Simulation summary

We ran HSE on Tc on In's site in bixbyite In2O3 in Ia-3 (charge +3, spin 1/2, on the In site with 6 O at a mean 2.19 Å, about C2 symmetry, nucleus: In with 6 O at 2.10 to 2.34 Å, 3.4 Å from the atom with the most spin, mean of 2 alike) (remark: the isotropic part lacks core polarization) and found that its principal ¹¹⁵In hyperfine value (smallest in size) is 87.0 MHz, its principal ¹¹⁵In hyperfine value (middle in size) is 87.7 MHz and its principal ¹¹⁵In hyperfine value (largest in size) is 104 MHz.